Calculated properties

crystal & space group & system & functional & wavenumber of the lowest-lying optical phonon at the Brillouin zone centre (negative if imaginary) [cm⁻¹] \\
\hline
Nb3W2Mo4 & P-3m1, No. 164 & - & PBEsol & 118.7 \\
LaBiH2I4 & C2/m, No. 12 & - & PET-OMat-S+D3(BJ) (machine-learned potential) & -176.9 \\
inverse perovskite La3InN & - & (001) biaxial strain, ε = +1.5% & r2SCAN & 78.86 \\
Nb3Ru4Al & R-3m & - & PET-MAD-S 1.6 (machine-learned potential) & 116.7 \\
BeK2SiTeSe3 & P1, No. 1 & - & PET-MAD-S 1.6 (machine-learned potential) & 48.40 \\
CoAg & P4/nmm, No. 129 & - & PBEsol & 94.10 \\
Cs2PbCl2At2 & I4/mmm, No. 139 & - & PET-MAD-S 1.6 (machine-learned potential) & 28.87 \\
Ta2Co2Al & P4/mbm, No. 127 & - & PBEsol & 79.47 \\
YIn3AlN5 & Imm2, No. 44 & - & PBEsol & 70.68 \\
Ru9Pt & P-6m2, No. 187 & - & GFN1-xTB (tight binding) & 18.11 \\
Rb2GeSb2 & Ibam & - & SevenNet-0+D3(BJ) (machine-learned potential) & 37.87 \\
MnRhCoGe & F-43m, No. 216 & - & PBEsol & 205.3 \\
Li3YAs2 & P-3m1, No. 164 & - & PBEsol & 128.8 \\
ordered MgTe0.375Se0.625 & Cm, No. 8 & - & rVV10 & 36.41 \\
C2H12Ga2N2 & P2_1/c, No. 14 & P = 4 GPa & rVV10 & 46.78 \\
MgYCu2 & Fm-3m, No. 225 & - & PET-OMat-S (machine-learned potential) & 77.01 \\
Na2GaH5 & P4/mmm & - & PET-OMAD-S (machine-learned potential) & -239.2 \\
C28H26Sn2 & P-1, No. 2 & - & rVV10 & 27.17 \\
AuIn3As2S2 & P-4m2, No. 115 & - & LDA & -25.34 \\
ordered Al2Te0.75Se0.25 & Amm2, No. 38 & - & PBEsol & -144.9 \\
Ir2NiCuAl4 & Amm2 & - & PBEsol & 93.46 \\
ordered GeHgS0.5Te1.5 & P4/mmm, No. 123 & - & SevenNet-0 (machine-learned potential) & -90.52 \\
Fe5Ga & Cmmm, No. 65 & - & MACE-MPA-0 (machine-learned potential) & 108.6 \\
Pu2SOF2 & P-4m2 & - & SevenNet-l3i5 (machine-learned potential) & -158.1 \\
Sr2AgAuO4 & C2/m, No. 12 & - & SevenNet-l3i5 (machine-learned potential) & 66.44 \\
Ag2InO4 & I4_1/a, No. 88 & - & MACE-MPA-0 (machine-learned potential) & 84.14 \\
PtLi8 & I4/mmm, No. 139 & - & PET-OMAD-S (machine-learned potential) & 126.8 \\
C4H4GaI3N2 & P-1 & at 6 GPa & rVV10 & 35.50 \\
VS2H & R3m, No. 160 & - & LDA & 253.8 \\
CS14 & R-3m, No. 166 & P = 1.5 GPa & PBEsol+D3(BJ) & 46.07 \\
C10H10Br2N2 & P-1, No. 2 & P = 1 GPa & rVV10 & 19.19 \\
In3S4 & C2/m, No. 12 & - & PET-OMat-S (machine-learned potential) & 55.84 \\